DFT (PBEsol) gives AlB2-type Ga₂Ba a resistivity times mean free path, ρλ (in the basal plane) of 21.45 10⁻¹⁶ Ω m² and a resistivity times mean free path, ρλ (along c) of 36.56 10⁻¹⁶ Ω m².
HSE06+BSE predicts that RbCN (Pmmn, #59) has a binding energy of the lowest direct exciton of 3.380 eV, an energy of the lowest bright exciton of 3.772 eV and a refractive index at 589 nm with excitons of 1.559.
r²SCAN+SOC gives Mo₂ZrHfGe₂ (I4mm, #107) a volume of 17.5 Å³/atom.
HISS gives Ge₂STe₃ (Cm, #8) (+1.6% equibiaxial strain in (001), other strain components zero) (remark: doubtful: a control may not isolate what it is meant to, or may not be quite as described) a calculated band gap of 1.04 eV.